- Zn4SSe2Te in Pmm2, orthorhombic, under uniaxial strain of -2% in the [100] direction: vdW-DF-cx (remark: doubtful) direction-averaged hole mass mh (harmonic mean) 0.261 mₑ
- GaVC2 in P3m1, trigonal, under uniaxial strain of -2.25% in the [0001] direction: GGA-PBE direction-averaged hole mass mh (harmonic mean) 0.729 mₑ, σ_uniaxial (tensile > 0) -4.824 GPa
- Sn3SiO8 in Cmmm, orthorhombic, under uniaxial strain of +3% in the [001] direction: GLLB-SC direction-averaged hole mass mh (harmonic mean) 1.953 mₑ
- Pb6S5Se in P-3m1, trigonal, biaxially strained by +3% in the (0001) plane: revPBE direction-averaged hole mass mh (harmonic mean) 0.167 mₑ
- AgBiCl4, sheet: GGA-PBE (remark: doubtful) direction-averaged hole mass mh (harmonic mean) 1.651 mₑ
- AlLaFe2O6 in R3, rhombohedral: GGA-PBEsol (remark: doubtful) direction-averaged hole mass mh (harmonic mean) 3.450 mₑ
- KBiGe2O6 in I-42m, tetragonal: GGA-PBEsol (remark: doubtful) direction-averaged hole mass mh (harmonic mean) 1.310 mₑ
- scandium orthoniobate in Cmmm, orthorhombic: GGA-PBE direction-averaged hole mass mh (harmonic mean) 2.159 mₑ, G_VRH 90.47 GPa, E_Hill 232.9 GPa
- Cu2InGaO4 in C2/m, monoclinic: GGA-PBEsol (remark: doubtful) direction-averaged hole mass mh (harmonic mean) 2.841 mₑ
- Bi5SbSeTe8, 2D form, both in-plane lattice constants changed by +2%: revPBE+D3(BJ) direction-averaged hole mass mh (harmonic mean) 0.725 mₑ
- NaScHf2O6 in I-42m: PW91 direction-averaged hole mass mh (harmonic mean) 1.234 mₑ
- Ba3SiSe in P3m1, trigonal: r²SCAN direction-averaged hole mass mh (harmonic mean) 0.738 mₑ
- TiSiC2 in P63mc, hexagonal, biaxially strained by +1.5% in the (0001) plane: LDA direction-averaged hole mass mh (harmonic mean) 0.783 mₑ
- zinc metasilicate in C2/m, monoclinic, under uniaxial strain of +1% in the [010] direction: LDA direction-averaged hole mass mh (harmonic mean) 1.838 mₑ, energy difference ΔE with respect to the unstrained lattice 0.924 meV atom⁻¹, σ_uniaxial (tensile > 0) 3.197 GPa
- molybdenum(IV) sulfide, 2D form, uniaxial Δa/a0 = +3%, with a the shortest lattice vector: GGA-PBEsol direction-averaged hole mass mh (harmonic mean) 2.204 mₑ, energy difference ΔE with respect to the unstrained lattice 10.11 meV atom⁻¹, 2D uniaxial stress σ (positive in tension) 3.631 N/m
- CdGeSb2Se5 in P3m1, trigonal, +1% biaxial strain parallel to (0001), zero out-of-plane strain: rev-vdW-DF2 (remark: doubtful: the gap is so narrow that the bands may be inverted) direction-averaged hole mass mh (harmonic mean) 0.430 mₑ
- ScIn2AlO6 in R3, rhombohedral: GGA-PBE (remark: doubtful) direction-averaged hole mass mh (harmonic mean) 2.537 mₑ
- Zn3PbTe4 in P63mc, hexagonal: GGA-PBE direction-averaged hole mass mh (harmonic mean) 0.555 mₑ
- elemental selenium in P3121, trigonal, biaxially strained by +1.5% in the (0001) plane: SCAN direction-averaged hole mass mh (harmonic mean) 0.273 mₑ; vs expt.: unstrained Se (trigonal, P3121): hole mass 1.4 m_e (density-of-states)
- Ta3VO10 in Amm2, orthorhombic: r²SCAN (remark: doubtful) direction-averaged hole mass mh (harmonic mean) 3.983 mₑ
- B5P3As2 in R3m, rhombohedral, biaxially strained by +2% in the (0001) plane: GGA-PBEsol direction-averaged hole mass mh (harmonic mean) 0.267 mₑ, energy difference ΔE with respect to the unstrained lattice 12.11 meV atom⁻¹, average in-plane normal stress (+ tensile, − compressive) 7.639 GPa
- BaTi2O5 in C2/m, +1.5% biaxial strain in the (001) plane: GGA-PBE direction-averaged hole mass mh (harmonic mean) 3.096 mₑ, energy difference ΔE with respect to the unstrained lattice 3.791 meV atom⁻¹, average in-plane normal stress (+ tensile, − compressive) 3.203 GPa
- ScN in P63/mmc, +1.5% biaxial strain in the (0001) plane: optB88-vdW direction-averaged hole mass mh (harmonic mean) 0.355 mₑ, energy difference ΔE with respect to the unstrained lattice 6.147 meV atom⁻¹, average in-plane normal stress (+ tensile, − compressive) 4.713 GPa
- K3Mo2O7Br in P63/mmc: RPBE direction-averaged hole mass mh (harmonic mean) 7.702 mₑ